Calculated properties

[WC] K2S (space group Fm-3m), +3% uniaxial strain along [111], other dimensions held: energy relative to the unstrained cell = 1.715 meV/atom, uniaxial stress, positive in tension = 0.883 GPa
[r2SCAN] Ga2Al4InP7 (space group Cm) (remark: doubtful): mean electron mass = 0.36 m_e
[Stillinger-Weber (force field)] Hg₂Zn₄TeSSe₄ (space group C2), shear strain of +1.2% between the [100] and [010] directions: energy relative to the unstrained cell = 0.321 meV/atom, shear stress = 0.357 GPa
[PBEsol] Ca₂Zn₃La (space group P4/mmm) (remark: without LO-TO splitting): top optical phonon = 170 cm-1
[DD-RSH-CAM] HgPb₂I₄ (space group C2/m): calculated smallest direct gap = 3.307 eV
[HISS] LaLuCo₂Si₂ (space group Imma): volume = 18.4 Å³/atom
[r2SCAN] TiRh2Al3 (space group P4/mmm): energy of formation = -0.91 eV/atom
[r2SCAN] ZnY (space group Pm3̄m), in the MgY lattice: density of states within about 0.2 eV of the Fermi level = 0.892 states/eV per atom, mean Fermi velocity = 4.261 10⁵ m/s
[r2SCAN] In3GaAlAs2Sb3 (space group Cm): highest zone-centre vibration of the computed cell = 311.4 cm⁻¹, energy of mixing from Ga4AlAs2Sb3 and In4AlAs2Sb3 in the Cm structure = 2.567 meV/atom
[RPA@r2SCAN] CuAl₃ (space group P3̄m1): energy of formation = -0.02 eV/atom
[HSE06] Ag₂CuIn (space group I4/mmm), in the Pd₂CuIn lattice (remark: without LO-TO splitting): top optical phonon = 211 cm-1
[rMS-RPBEl] Ti₂Al (space group P6₃/mmc): density of states within about 0.2 eV of the Fermi level = 1.084 states/eV per atom